First-principles data

r2SCAN+rVV10 with HSE06 band edges run on I41/amd Sn(110) on R-3m Ba2PCl(0001) (remark: this method failed a lab check: a barrier's change between two metals on one substrate) finished: electron barrier = 1.44 eV, hole barrier = 0.371 eV
r2SCAN+rVV10 with HSE06 band edges run on MoP(101̄1) on top of Sm₂O₂Te(101) (remark: this method failed a lab check: a barrier's change between two metals on one substrate; 4f levels left out) finished: electron barrier = 0.887 eV, hole barrier = 1.14 eV
r2SCAN+rVV10 with HSE06 band edges run on NbTe₂(201̄) on top of K₂Se(111) (remark: this method failed a lab check: a barrier's change between two metals on one substrate) finished: electron barrier = 2.53 eV, hole barrier = 0.427 eV
r2SCAN with HSE06 band edges run on Ru in contact with InGaP₂(110) (remark: this method failed a lab check: a barrier's change between two contacts on one III–V crystal; this method failed a lab check: a barrier's change between two nitrides or other such compounds on Si or Ge) finished: electron barrier = 0.508 eV, hole barrier = 1.23 eV
r2SCAN+rVV10 with HSE06 band edges run on monolayer SnS2 on Fe(110) (remark: the sheet didn't stay whole; this method failed a lab check: a barrier's change between two contacts, against spectra) finished: electron barrier = 0.450 eV, hole barrier = 2.01 eV
r2SCAN+rVV10 with HSE06 band edges run on V(100) on top of LaAsTe(101) (remark: this method failed a lab check: a barrier's change between two metals on one substrate) finished: electron barrier = 0.241 eV, hole barrier = 0.214 eV
r2SCAN+rVV10 with HSE06 band edges run on Ta(110)/Sc₂O₃(110) interface finished: electron barrier = 1.53 eV
r2SCAN+rVV10 with HSE06 band edges run on Cu(100) on top of MgTe₂O₅(001) (remark: this method failed a lab check: a barrier's change between two metals on one substrate) finished: electron barrier = 1.83 eV, hole barrier = 1.45 eV
r2SCAN+rVV10 with HSE06 band edges run on P63/mmc Zr(0001) on Ibam SiS2(100) (remark: this method failed a lab check: a barrier's change between two metals on one substrate) finished: electron barrier = 2.21 eV, hole barrier = 1.67 eV
r2SCAN+rVV10 with HSE06 band edges run on Rh(111) on ZrO2(001) (baddeleyite structure) finished: electron barrier = 1.74 eV
r2SCAN+rVV10 with HSE06 band edges run on TiSi₂(001) [Cmcm] on top of InGaZnO₄(112̄0) (remark: this method failed a lab check: a barrier's change between two metals on one substrate) finished: electron barrier = -0.117 eV, hole barrier = 3.10 eV
r2SCAN+rVV10 with HSE06 band edges run on Bi(0001) on Ta2O5(111) (B-type pentoxide structure) finished: electron barrier = 0.963 eV
r2SCAN+rVV10 with HSE06 band edges run on Bi(011̄2) on top of MgB₄(100) (remark: this method failed a lab check: a barrier's change between two metals on one substrate) finished: electron barrier = 1.38 eV, hole barrier = -0.710 eV
r2SCAN+rVV10 with HSE06 band edges run on Os(0001) on top of SrSiO₃(101̄) (remark: this method failed a lab check: a barrier's change between two metals on one substrate) finished: electron barrier = 2.67 eV, hole barrier = 3.79 eV
r2SCAN+rVV10 with HSE06 band edges run on Cu(110) on top of Sc₂O₃(110) (remark: this method failed a lab check: a barrier's change between two metals on one substrate) finished: electron barrier = 1.91 eV, hole barrier = 3.78 eV
r2SCAN+rVV10 with HSE06 band edges run on Ag(110) on top of Bi₂In₄S₉(001), lattice match 3 (remark: this method failed a lab check: a barrier's change between two metals on one substrate) finished: electron barrier = 0.857 eV, hole barrier = 1.45 eV
r2SCAN+rVV10 with HSE06 band edges run on Pm-3m NbIr3(100) on P63mc MgTe(10-10), fit 2 (remark: this method failed a lab check: a barrier's change between two metals on one substrate) finished: electron barrier = 1.92 eV, hole barrier = 1.19 eV
r2SCAN+rVV10 with HSE06 band edges run on Al(100) on top of KMgF₃(100) (remark: this method failed a lab check: a barrier's change between two metals on one substrate) finished: electron barrier = 4.19 eV, hole barrier = 5.61 eV
r2SCAN+rVV10 with HSE06 band edges run on NbSe₂(0001) on top of BeSe(100), lattice match 3 (remark: this method failed a lab check: a barrier's change between two metals on one substrate) finished: electron barrier = 3.12 eV, hole barrier = 0.215 eV
r2SCAN+rVV10 with HSE06 band edges run on Fm-3m CoSi2(111) on Pmc21 ScAlN2(110) [wurtzite (10-10)] (remark: this method failed a lab check: a barrier's change between two metals on one substrate) finished: electron barrier = 1.44 eV, hole barrier = 2.77 eV
r2SCAN+rVV10 with HSE06 band edges run on Rh(111)/LiF(001) interface finished: electron barrier = 6.86 eV
r2SCAN with hybrid band edges run on amorphous Al₀.₈Hf₀.₂O₁.₆–4H-SiC interface (remark: a learned potential made the glass; this method failed a lab check: barrier for electrons) finished: electron barrier = 1.22 eV
r2SCAN+rVV10 with HSE06 band edges run on Ti₃InN(111) on top of BiTaO₄(010) (remark: this method failed a lab check: a barrier's change between two metals on one substrate) finished: electron barrier = 1.11 eV, hole barrier = 3.10 eV
r2SCAN+rVV10 with HSE06 band edges run on Cu₂SnTe₃(121) on top of ScAlN₂(100) [wurtzite (11-20)] (remark: this method failed a lab check: a barrier's change between two metals on one substrate) finished: electron barrier = 2.04 eV, hole barrier = 2.17 eV
r2SCAN with hybrid band edges run on amorphous Al₀.₆Zn₀.₄O₁.₃–GaN interface (remark: a learned potential made the glass; this method failed a lab check: barrier for electrons) finished: electron barrier = 1.34 eV
r2SCAN+rVV10 with HSE06 band edges run on V₃Sb(111) on top of hexagonal MoTe₂(0001) (remark: this method failed a lab check: a barrier's change between two metals on one substrate) finished: electron barrier = 0.543 eV, hole barrier = 0.666 eV
r2SCAN+rVV10 with HSE06 band edges run on P63/mmc Ti2AlC(0001) on Cc Cu2GeSe3(010) (remark: this method failed a lab check: a barrier's change between two metals on one substrate) finished: electron barrier = -0.170 eV, hole barrier = 0.653 eV
r2SCAN with HSE06 band edges run on YSi in contact with AlP(001) (remark: this method failed a lab check: a barrier's change between two contacts on one III–V crystal; this method failed a lab check: a barrier's change between two nitrides or other such compounds on Si or Ge) finished: electron barrier = 0.287 eV, hole barrier = 1.97 eV
r2SCAN with HSE06 band edges run on Sc₃Si₅ in contact with Si(110) finished: electron barrier = 0.728 eV, hole barrier = 0.391 eV
r2SCAN+rVV10 with HSE06 band edges run on monolayer antimonene in contact with Mo(110) (remark: this method failed a lab check: a barrier's change between two contacts, against spectra) finished: electron barrier = 0.834 eV, hole barrier = 0.635 eV
r2SCAN+rVV10 with HSE06 band edges run on Cu(111) on top of SrCaSi(100) (remark: this method failed a lab check: a barrier's change between two metals on one substrate) finished: electron barrier = 0.549 eV, hole barrier = 0.292 eV
r2SCAN+rVV10 with HSE06 band edges run on hexagonal C(0001) on top of RhF₃(0001) (remark: this method failed a lab check: a barrier's change between two metals on one substrate) finished: electron barrier = 1.79 eV, hole barrier = 1.41 eV